Computed values

PET-MAD corrected by r2SCAN, by classical dynamics run on Ba₂PbMoO₆ (space group No. 36), element: O, temperature: 1200, vacancies: 2 finished: log10 O self-diffusivity (or upper limit) in MD simulations with a DFT-corrected force field at T = 1200 K and 2% O-site vacancy concentration = -6.32 cm²/s, log₁₀ σ_O (ionic, 1200 K, 2% of O sites vacant, value or upper limit) = -0.70 log₁₀ of S/cm, O diffusion activation energy E_a (2% of O sites vacant, MD with a DFT-corrected MLIP) = 0.74 eV
PET-MAD corrected by r2SCAN, by classical dynamics run on YBi3O6 (space group P21), element: O, temperature: 1200, vacancies: 2 finished: log10 O self-diffusivity (or upper limit) in MD simulations with a DFT-corrected force field at T = 1200 K and 2% O-site vacancy concentration = -5.41 cm²/s, log₁₀ σ_O (ionic, 1200 K, 2% of O sites vacant, value or upper limit) = 0.04 log₁₀ of S/cm, O diffusion activation energy E_a (2% of O sites vacant, MD with a DFT-corrected MLIP) = 0.67 eV